Compound  Symmetry  System  Functional  Remark  Surface energy [J/m²]
Ca3Pt4Ga2  C2/m  (001) surface, 16.9 Å film  DFT-PBEsol  -  1.05
YAl3O6  C2/c, monoclinic  (100) slab, 9.6 Å film  TM  doubtful: it includes the strain energy of another functional's geometry  2.21
V3Mo3Si2  R32, rhombohedral  (10-10) slab, 9.7 Å film  PET-MAD-S 1.6 (machine-learned potential)  -  2.90
Mn5Fe2  C2/c  (001) surface, 12.5 Å film  PET-OMat-S (machine-learned potential)  -  2.98
NiCu2  P-3m1, trigonal  (10-10) slab, 10.8 Å film  r²SCAN+rVV10  -  2.42
TiCu2  P6/mmm, hexagonal  (10-10) slab, 3.6 Å film  optB86b-vdW  doubtful: it includes the strain energy of another functional's geometry  2.23
Cs2BiF6  Fm-3m, cubic  (111) slab, 16.1 Å film  DFT-PBEsol  -  0.05
CaMgPd  Pnma, orthorhombic  (100) slab, 14.5 Å film  DFT (LDA)  doubtful: it includes the strain energy of another functional's geometry  1.15
PdNi4  I4/m, tetragonal  (110) slab, 12.0 Å film  DFT-PBEsol  -  2.67
Ru2Co2NiAl5  R-3m, rhombohedral  (11-20) slab, 8.2 Å film  DFT-HSE06  doubtful: it includes the strain energy of another functional's geometry  2.54
MgLa2Al  Fm-3m, cubic  (110) slab, 8.1 Å film  DFT-HSE06  doubtful: it includes the strain energy of another functional's geometry  0.91
BaSr2Zn4  Immm, orthorhombic  (100) slab, 8.8 Å film  DFT-PBEsol  -  0.59
Ti2Ru3Ga  P-3m1, trigonal  (10-10) slab, 3.7 Å film  MS-B86bl  doubtful: it includes the strain energy of another functional's geometry  2.80
Ga3NP2  Imm2, orthorhombic  (010) slab, 10.9 Å film  PBEsol+D3(BJ)  doubtful: it includes the strain energy of another functional's geometry  1.21
Zr2Fe3Si  P63/mmc  (10-10) surface, 8.5 Å film  DFT-r2SCAN  -  2.40
Rh4PtAl5  P4/mmm  (110) surface, 4.2 Å film  HISS  doubtful: it includes the strain energy of another functional's geometry  2.11